First-principles data

TlInF6 (space group R-3, no. 148) | TM | effective mass of electrons: 0.50 m0
AuLiF2 (space group R-3m, no. 166) | mBEEF | effective mass of electrons: 1.17 m0
GeTiO3 (space group P4mm, no. 99), at 4 GPa | SCAN (remark: doubtful) | effective mass of electrons: 1.14 m0
Al2ZnO4 spinel (space group Fd-3m, no. 227) | r²SCAN | effective mass of electrons: 0.37 m0